First-principles data

a-InGaZnO$_4$ obtained at a quenching rate of 3 K ps⁻¹, O atom (bonded to 1 In and 2 Ga; to 1 In, 2 Ga and 1 Zn without the defect; 3.81 Å from the defect) at interstitial H (charge -1; as a hydroxyl; nearest metals Ga at 2.4 Å, Ga at 2.4 Å, Zn at 2.5 Å, In at 3.1 Å and In at 3.2 Å); r2SCAN (remark: such values missed their lab check; a learned potential made the glass; metals trap two of the electrons, and in HSE06 such forms are almost never as stable as charge +1; includes a lasting rearrangement of the glass; the sign means little, as η is near 1); oxygen-17 quadrupolar coupling C_Q 4.24 MHz; EFG asymmetry parameter η 0.90